DFT results

Ba2OIF (Cmme) | r2SCAN+rVV10 | average electron effective mass: 0.60 m₀
Gd2H4Se (R-3m) | HSE06 | calculated min. direct gap: 2.40 eV
ZnCoP2O7 (P2_1/c) | r2SCAN+U shifted to the HSE06 gap | refractive index at 589 nm normal to the ab plane: 1.70 | index of refraction for a-polarized light (589 nm): 1.72 | refractive index n along [010] at λ = 589 nm: 1.73
C7H9AuCl2N (C2/m) | r2SCAN+rVV10 | average electron effective mass: 1.60 m₀